Computed values

Calculations on the reaction Ir(CH2CHCH2)(CO)3* + O* → Ir(CO)3* + CH2CH(CH2)O* on Ir(211) precovered with 7.7 O per nm² (in-plane cell area 1.82 nm²) with harmonic transition-state theory on rev-vdW-DF2 (remark: this method missed its lab check on clean surfaces' barriers; an adsorbed state may be short-lived; it may split as it lands; an earlier saddle may be higher; may be too fast, as any rise to the separated fragments isn't counted) yield a log10 of the forward rate constant in s⁻¹ (200 °C, per site at unit coverages) of 0.8, a log10 of the forward rate constant in s⁻¹ (300 °C, per site at unit coverages) of 3.1 and a log10 of the forward rate constant in s⁻¹ (400 °C, per site at unit coverages) of 4.6.
Calculations on the reaction PtO(acac)* → PtO* + acac* on Pt(111) (acac: acetylacetonate) with harmonic transition-state theory on r2SCAN+rVV10//rev-vdW-DF2 (remark: the same calculation in rev-vdW-DF2 missed its lab check on barriers; may include the slab's own magnetism) yield a log10 of the forward rate constant in s⁻¹ (200 °C) of 0.7, a log10 of the forward rate constant in s⁻¹ (300 °C) of 3.0, a log10 of the forward rate constant in s⁻¹ (400 °C) of 4.7 and a log10 of the backward rate constant in s⁻¹ (300 °C, per site at unit coverages) of 7.6.
With harmonic transition-state theory on r2SCAN+rVV10//rev-vdW-DF2, we obtain for the reaction Ni(tmeda)Cl2* + Al(CH3)2* → Ni(tmeda)Cl* + Al(CH3)2Cl* on Al-terminated NiAl(100) (tmeda: tetramethylethylenediamine) (remark: the same calculation in rev-vdW-DF2 missed its lab check on barriers; the barrier may be far too high, as the path may not begin at the reactant's lowest pose; only an estimate, as no saddle converged) a log10 of the forward rate constant in s⁻¹ (200 °C, per site at unit coverages) of 2.2, a log10 of the forward rate constant in s⁻¹ (300 °C, per site at unit coverages) of 4.1, a log10 of the forward rate constant in s⁻¹ (400 °C, per site at unit coverages) of 5.5 and a log10 of the backward rate constant in s⁻¹ (300 °C, per site at unit coverages) of 3.9.
With harmonic transition-state theory on r2SCAN+rVV10//rev-vdW-DF2, we obtain for CH3CH2OH* → CH3CH2O* + H* on Ru(0001) at a MeCp precoverage of 1.9 nm⁻² (in-plane cell area 1.59 nm²) (remark: the same calculation in rev-vdW-DF2 missed its lab check on clean surfaces' barriers) a log10 of the forward rate constant in s⁻¹ (200 °C) of 9.1, a log10 of the forward rate constant in s⁻¹ (300 °C) of 9.8, a log10 of the forward rate constant in s⁻¹ (400 °C) of 10.3 and a log10 of the backward rate constant in s⁻¹ (300 °C, per site at unit coverages) of 1.6.
Calculations on the surface reaction CH3N* → CH2N* + H* on aluminum-terminated D023-ZrAl3(110) with harmonic transition-state theory on RPBE//rev-vdW-DF2 yield a log10 of the forward rate constant in s⁻¹ (200 °C) of 1.7, a log10 of the forward rate constant in s⁻¹ (300 °C) of 3.7, a log10 of the forward rate constant in s⁻¹ (400 °C) of 5.1 and a log10 of the backward rate constant in s⁻¹ (300 °C, per site at unit coverages) of 5.6.
With harmonic transition-state theory on rev-vdW-DF2, we obtain for the reaction Rh(EtCp)(CO)2* → Rh(EtCp)(CO)* + CO* on Rh(111) precovered with 7.6 CO per nm² (in-plane cell area 1.57 nm²) (remark: this method missed its lab check on clean surfaces' barriers; may be too fast, as any rise to the separated fragments isn't counted) a log10 of the forward rate constant in s⁻¹ (200 °C) of 12.3, a log10 of the forward rate constant in s⁻¹ (300 °C) of 12.4 and a log10 of the forward rate constant in s⁻¹ (400 °C) of 12.5.
With harmonic transition-state theory on optB88-vdW//rev-vdW-DF2, we obtain for the reaction Hf(N(CH3)2)3(Cp)* + H* → Hf(N(CH3)2)2(Cp)* + HN(CH3)2* on Si-terminated HfSi(210) (axes b < c < a) (remark: the same calculation in rev-vdW-DF2 missed its lab check on barriers; only an estimate, as no saddle converged) a log10 of the forward rate constant in s⁻¹ (200 °C, per site at unit coverages) of -6.3, a log10 of the forward rate constant in s⁻¹ (300 °C, per site at unit coverages) of -3.1, a log10 of the forward rate constant in s⁻¹ (400 °C, per site at unit coverages) of -0.9 and a log10 of the backward rate constant in s⁻¹ (300 °C, per site at unit coverages) of -16.6.
Calculations on the formation of SiHCl2* and H* from SiH2Cl2* on the Ni/Si-terminated NiSi(111) slab with Cl preadsorbed at an areal density of 6.9 nm⁻² (in-plane cell area 1.16 nm²) with harmonic transition-state theory on RPBE//rev-vdW-DF2 (remark: the reactant is unbound in this method, so this means little) yield a log10 of the forward rate constant in s⁻¹ (200 °C) of -2.8, a log10 of the forward rate constant in s⁻¹ (300 °C) of -0.3 and a log10 of the forward rate constant in s⁻¹ (400 °C) of 1.5.
With harmonic transition-state theory on rev-vdW-DF2, we obtain for the reaction TiCpCl3* + H* → TiCpCl2* + HCl* on Al-terminated γ-TiAl(110) precovered with 6.6 H per nm² (in-plane cell area 1.37 nm²) (remark: this method missed its lab check on clean surfaces' barriers; the layer rearranges into a lower form than its reference; the layer has a lower arrangement that the search missed; the path's real top is probably higher; only an estimate, as no saddle converged; may be too fast, as any rise to the separated fragments isn't counted) a log10 of the forward rate constant in s⁻¹ (200 °C, per site at unit coverages) of -0.7, a log10 of the forward rate constant in s⁻¹ (300 °C, per site at unit coverages) of 2.1 and a log10 of the forward rate constant in s⁻¹ (400 °C, per site at unit coverages) of 4.0.
Calculations on the reaction CH3OH* → CH3* + OH* on Mo(110) precovered with 5.3 Cl per nm² (1.12 nm² cell) with harmonic transition-state theory on RPBE//rev-vdW-DF2 (remark: a structure isn't fully relaxed; a lower path, on which other bonds change too, may exist) yield a log10 of the forward rate constant in s⁻¹ (200 °C) of 0.0, a log10 of the forward rate constant in s⁻¹ (300 °C) of 2.4, a log10 of the forward rate constant in s⁻¹ (400 °C) of 4.2 and a log10 of the reaction probability per collision from the gas (300 °C, if the layer doesn't block it) of -15.3.
Calculations on the reaction Sc(cyclo[C(CH2)CHCHCHCH])(MeCp)2* → Sc(MeCp)2* + cyclo[C(CH2)CHCHCHCH]* on Sc/Si-terminated ScSi(010) (axes c < a < b) with harmonic transition-state theory on optB88-vdW//rev-vdW-DF2 (remark: the same calculation in rev-vdW-DF2 missed its lab check on barriers; an adsorbate's ring lies on the surface, and has nearly left its metal) yield a log10 of the forward rate constant in s⁻¹ (200 °C) of 9.7, a log10 of the forward rate constant in s⁻¹ (300 °C) of 10.4 and a log10 of the forward rate constant in s⁻¹ (400 °C) of 10.9.
With harmonic transition-state theory on optB88-vdW//rev-vdW-DF2, we obtain for the reaction AlH3Cl* + RuCl3* → RuHCl3* + AlH2Cl* on Al/Ru-terminated RuAl(110) (remark: the same calculation in rev-vdW-DF2 missed its lab check on barriers; the path may rise further; only an estimate, as no saddle converged) a log10 of the forward rate constant in s⁻¹ (200 °C, per site at unit coverages) of 12.1, a log10 of the forward rate constant in s⁻¹ (300 °C, per site at unit coverages) of 12.2, a log10 of the forward rate constant in s⁻¹ (400 °C, per site at unit coverages) of 12.3 and a log10 of the backward rate constant in s⁻¹ (300 °C, per site at unit coverages) of 1.0.